Calculated properties

* Hg₂Mg₇ZnSe₂Te₈ [No. 8]: PET-OMat-S (machine-learned potential) K0 36 GPa
* VNi₆Si [No. 123]: GGA-PBEsol K0 241 GPa
* Ca₂ZnNAs [No. 123]: PET-OMAD-S (machine-learned potential) K0 74 GPa
* SrPt₂ZnGe [No. 119]: GGA-PBEsol K0 106 GPa
* Y2Ni6B [Fm-3m]: MACE-MPA-0 (machine-learned potential) (remark: doubtful: the cell is unstable against strain in DFT) K0 126 GPa
* V₃MnRe₂Co₃Pt₃ [No. 2]: GGA-PBEsol (remark: doubtful: it relaxed to a cell whose proportions differ from the given one's by over 8%) K0 269 GPa
* Zn4InPbSi2As8 [Amm2]: PET-OMat-S (machine-learned potential) K0 57 GPa
* Na₄CuAgCl₆ [No. 65]: MACE-MPA-0 (machine-learned potential) K0 23 GPa
* Ba₂Zn₂Se₃S [No. 6]: GGA-PBEsol K0 27 GPa
* In₅P₄Sb [No. 82]: GFN1-xTB (tight binding) K0 63 GPa
* TiCo8 [I4/mmm]: MEAM (force field) K0 194 GPa
* Ba4Cu3 [C2/m]: PET-OMat-S (machine-learned potential) K0 16 GPa
* Co₃Ni₈ [No. 12]: GGA-PBEsol K0 234 GPa
* Ge₆As₄SbP [No. 8]: PET-OMat-S+D3(BJ) (machine-learned potential) K0 37 GPa
* ZrVMoGa₄ [No. 119]: HSE K0 157 GPa
* BaSrInGaO₅ [No. 8]: MACE-MPA-0 (machine-learned potential) K0 95 GPa
* InAl2P2As [Cm]: PET-OMat-S (machine-learned potential) K0 69 GPa
* HfGe [No. 225]: PET-OMAD-S (machine-learned potential) K0 121 GPa
* Zn7S3Te4 [Imm2]: MACE-MPA-0 (machine-learned potential) K0 46 GPa
* Bi₄SiGeO₁₀ [No. 8]: MACE-MPA-0 (machine-learned potential) K0 59 GPa
* RbLiZnSe2 [I-4m2]: r²SCAN K0 29 GPa
* RbAg₂AuSe₂ [No. 12]: SG4 K0 12 GPa
* Zr2TaNb2Fe [C2/m]: MACE-MPA-0 (machine-learned potential) K0 141 GPa
* Nb₁₂MoW₃ [No. 139]: SevenNet-l3i5 (machine-learned potential) K0 206 GPa
* ScRuIn [P-62m]: PET-MAD-S 1.6 (machine-learned potential) K0 115 GPa
* Mn₅Ge [No. 65]: GGA-PBEsol (remark: doubtful) K0 210 GPa
* Rh₄Ni [No. 12]: r²SCAN (remark: doubtful) K0 262 GPa
* Ti₂NbC₂N [No. 107]: PET-OMat-S (machine-learned potential) K0 266 GPa
* Hf2N2Se [P63/mmc]: PET-OMat-S (machine-learned potential) K0 163 GPa
* SrPdTe [No. 109]: PET-OMAD-S (machine-learned potential) K0 60 GPa
* CsZnBr3 [C2/m]: GGA-PBEsol K0 9 GPa
* InCuGa₂O₄ [No. 187]: GGA-PBEsol K0 151 GPa